Simulation summary

| Crystal | Space group | System | Theory | Remark | Result |
|---|---|---|---|---|---|
| ZrSHCl | R3m | +2.4% uniaxial strain along [1-100] | DD-r²SCANH | - | computed band gap 3.24 eV |
| Ta2RuAl | Immm | - | GGA-PBEsol | - | formation energy -0.32 eV per atom |
| LaZn2 intermetallic | P6/mmm | - | PET-OMat-S (machine-learned potential) | - | highest Gamma-point phonon wavenumber of the calculated cell 161.7 cm-1 |
| Ti4AlC2S | P-6m2 | - | MACE-MPA-0 (machine-learned potential) | - | polycrystalline shear modulus in the Voigt-Reuss-Hill approximation 108.1 GPa; E_VRH 263.6 GPa; single-crystal elastic constant C11 309.8 GPa; single-crystal elastic constant C12 89.17 GPa; single-crystal elastic constant C13 86.06 GPa; single-crystal elastic constant C33 268.1 GPa |
| HgMg2S2Se | R3m | - | HSE06 hybrid DFT | - | computed band gap 1.59 eV |
| PtAsTe | Pmn21 | - | r2SCAN meta-GGA | - | mean density of states in a window of roughly ±0.2 eV centred on E_F 0.498 states/eV per atom |
| MgGaAl intermetallic | I4mm | - | GGA-PBEsol | - | computed band gap 0.00 eV |
| palladium tin telluride (PdSnTe4) | C2/m | - | DFT-LDA | - | formation energy -0.23 eV per atom |
| Zr3Ir2RhAl3 intermetallic | P-62m | - | PET-MAD-S 1.6 (machine-learned potential) | - | mean atomic volume 17.2 Å3/atom |
| Pb2SnSe2Te | P3m1 | - | evGW0@r²SCAN | - | computed smallest direct gap 0.532 eV |
| BaPt2Cu2 intermetallic | I4/mmm | - | GGA-PBEsol | - | single-crystal elastic constant C33 145.7 GPa; single-crystal elastic constant C44 26.85 GPa; intraband plasma frequency ω_p (isotropic average) 3.756 eV; Drude plasma frequency for light polarized in the basal plane 3.178 eV; free-carrier plasma energy in the c direction 4.703 eV; product of resistivity and electron mean free path, averaged over directions 18.56 10⁻¹⁶ Ω m² |
| ilmenite-type manganese metagermanate | R-3 | - | DD-RSH-CAM | - | net spin moment 0.00 μ_B/atom |
| MgRhCuGa intermetallic | F-43m | - | DFT-LDA | - | mean atomic volume 13.4 Å3/atom |
| ordered Ta0.75Nb0.25W1.5Mo0.5 | Immm | - | MS-PBEl | - | mean atomic volume 16.3 Å3/atom |
| sodium cadmium iodide (NaCdI3) | C2/m | - | N12-SX | - | computed smallest direct gap 2.986 eV |
| NbWSe4 | P2/m | - | DFT-LDA | doubtful: it includes the strain energy of another functional's geometry | formation energy -0.55 eV per atom |
| scandium zirconium magnesium nitride (ScZr2MgN) | P4/mmm | - | r²SCAN+D3(BJ)+SOC | - | formation energy -0.89 eV per atom |
| ordered Mg0.25Zn0.5Cd0.25S0.5Se0.5 | Pm | - | r2SCAN meta-GGA | - | lowest optical phonon frequency at Γ (imaginary shown as negative) 50.69 cm-1; ε_∞ (isotropic average) 5.381; zero-frequency electronic refractive index (directional average) 2.320 |
| ordered Rb0.5K0.5CaAs | P4mm | - | GGA-PBEsol | - | computed band gap 1.32 eV |
| tantalum zirconium tungsten carbide (TaZr2W3C3) | P3m1 | - | GGA-PBEsol | - | computed band gap 0.00 eV |
| BaAuSi | P63/mmc | - | r2SCAN meta-GGA | - | formation energy -0.67 eV per atom |
| barium magnesium tungsten oxide (BaMgW2O8) | I-4m2 | - | r2SCAN meta-GGA | - | formation energy -2.52 eV per atom |
| Co3Ag2Ru3 | P3m1 | - | HSE06 hybrid DFT | not the ground state | net spin moment 1.21 μ_B/atom |
| MgHfAu4Zn2 intermetallic | P4/mmm | - | MACE-MPA-0 (machine-learned potential) | - | lowest optical phonon frequency at Γ (imaginary shown as negative) 21.18 cm-1 |